First-principles data

double perovskite barium indium niobate, H interstitial (Hᵢ) | r2SCAN, against HSE06's band edges | defect's donor level, below the conduction-band bottom: 1.12 eV | defect's acceptor level, above the valence-band top: 4.00 eV | defect's deepest level, from the nearer band edge: 1.12 eV | formation energy of interstitial H⁺ at the valence-band top, from H2 gas: -1.53 eV
BiAu₂Tb₅ (space group I4/mcm, no. 140) | r2SCAN (remark: 4f moments left out) | magnetic moment: 0.00 μB per atom
Sc₆Ba₅O₁₄ (space group Cmc2₁, no. 36), Mg on the Sc site (MgSc) | the study of a defect in DD-RSH-CAM (with r2SCAN's lattice and size correction) | defect's donor level by DD-RSH-CAM, below the conduction-band bottom: 4.11 eV | defect's acceptor level by DD-RSH-CAM, above the valence-band top: 2.80 eV | defect's deepest level by DD-RSH-CAM, from the nearer band edge: 2.80 eV
Ti4BN2 (space group Cmcm) | r2SCAN | shear modulus: 147 GPa | Young's modulus: 365 GPa
Ag16Ga8Al8Se31S (space group P1) | HSEsol | magnetic moment: 0.00 μB per atom
Ni6CuAl (space group P4/mmm), (111) surface | r2SCAN | surface energy: 2.27 J/m²
H₁₄SiC₄N₂F₆ (space group P-1, no. 2) | r2SCAN+rVV10 | density: 1.82 g/cm³ | energy above competing phases: 47 meV/atom | cohesive energy: 4.21 eV/atom
CsLuZnS3 (space group Cmcm) | HSE06 | theoretical band gap: 3.67 eV
Ga₂MgSc (space group P4/mmm, no. 123) | r2SCAN | shear modulus: 61 GPa | Young's modulus: 143 GPa
RuAlO₄ (space group P2₁/c, no. 14), He interstitial (Heᵢ) | r2SCAN | binding energy of one added He atom: -2.13 eV | volume that one added He atom takes up: 3.2 Å³ | change of the cell's net moment with one He atom added: 0.00 μB
Gd3GaO (space group Pm-3m) | r2SCAN | surface energy of the lowest termination of the easiest face: 0.96 J/m² | work function of the lowest termination of the easiest face: 2.66 eV
Sn₂Al₂O₇ (space group C2/c, no. 15) | HSE06 | magnetic moment: 0.00 μB per atom
TlRbS₄ (space group P1, no. 1) | r2SCAN+rVV10 | shear modulus: 7 GPa | Young's modulus: 18 GPa
Pb7CdTi8O24 (space group Pm-3m) | DD-r2SCANH with spin-orbit coupling | theoretical band gap: 2.79 eV
SnZr₃O₈ (space group P2, no. 3) | r2SCAN | hole self-trapping energy: 0.756 eV | depth of the self-trapped hole's level: 1.97 eV
rutile GeO2 (space group P42/mnm) | G0W0@r2SCAN | theoretical band gap by G0W0: 4.40 eV; vs experiment: band gap 4.68 eV (rutile)
Al₃AuNi₄ (space group P4/mmm, no. 123) | r2SCAN | density: 8.67 g/cm³ | energy above competing phases: 33 meV/atom | cohesive energy: 4.60 eV/atom | states at Fermi level: 0.54 per eV per atom
In₂TeSe₄ (space group I4/m, no. 87) | r2SCAN | energy of the cheapest swap of two unlike atoms: 2.04 eV
Ti₂GeO₆ (space group Ibam, no. 72) | r2SCAN+rVV10 | volume: 15.8 Å³ per atom
AlCu₄Ce (space group Cmmm, no. 65) | PBEsol | volume: 15.2 Å³ per atom
FeNi₃₆Zn₃O₄₀ (space group P-1, no. 2) | HSE06 | volume: 9.2 Å³ per atom
zinc-blende magnesium telluride | HSE06 with spin-orbit coupling where it matters, averaged at 300 K, over all directions | mean hole mass in HSE06: 0.93 mₑ
(001)-oriented CoNiAs₂S₂ surface (space group P2₁, no. 4) | r2SCAN (remark: on (001), N next to Co, H to As) | barrier to splitting adsorbed NH3 in r2SCAN: 1.57 eV | barrier to splitting gaseous NH3 in r2SCAN: 0.57 eV | energy of NH3's fragments side by side in r2SCAN: 0.54 eV | transition-state energy for splitting NH3 in r2SCAN: 0.571 eV
Fe2AlGe (space group Fm-3m), (110) surface | RPBE | adsorption energy of O by RPBE: -0.81 eV | adsorption energy of C by RPBE: 1.76 eV | adsorption energy of C less that of O by RPBE: 2.57 eV